Simulation summary

1. TiPtPdZn (space group I-4m2, tetragonal): PET-OMat-S (machine-learned potential) shear modulus (Hill average) 68.39 GPa, Young's modulus (Hill average) 181.7 GPa, elastic constant C11 219.8 GPa, elastic constant C12 159.7 GPa, elastic constant C13 143.4 GPa, elastic constant C33 259.6 GPa
2. CsVOBr4 (space group C2, monoclinic): PBEsol shear modulus (Hill average) 4.08 GPa, Young's modulus (Hill average) 10.53 GPa, highest zone-centre vibration of the computed cell 1046 cm⁻¹, Poisson's ratio (Hill average) 0.290, longitudinal speed of sound in a polycrystal 1.853 km/s, transverse speed of sound in a polycrystal 1.007 km/s
3. Ta5Nb3Pt4 (space group I4mm): PET-OMat-S (machine-learned potential) shear modulus (Hill average) 60.94 GPa, Young's modulus (Hill average) 166.0 GPa, highest zone-centre vibration of the computed cell 221.7 cm⁻¹, energy of mixing from Nb2Pt and Ta2Pt in the P4/nmm structure -17.73 meV/atom, Poisson's ratio (Hill average) 0.362, longitudinal speed of sound in a polycrystal 4.258 km/s
4. MgRuTe (space group F-43m, cubic): PET-MAD-S 1.6 (machine-learned potential) shear modulus (Hill average) 31.85 GPa, Young's modulus (Hill average) 85.90 GPa, elastic constant C11 134.9 GPa, elastic constant C12 74.47 GPa, elastic constant C44 32.99 GPa, Poisson's ratio (Hill average) 0.349